Calculated properties

* orthorhombic HgBrI (space group Cmc21), at 1 GPa: r²SCAN+D3(BJ) median photon energy hν for optical transitions 5.738 eV
* cubic AlCoNbLi (space group F-43m), -1.6% uniaxial strain along [110]: DFT-PBEsol median photon energy hν for optical transitions 2.160 eV, strain energy 2.738 meV atom⁻¹, uniaxial stress (tension positive) -4.186 GPa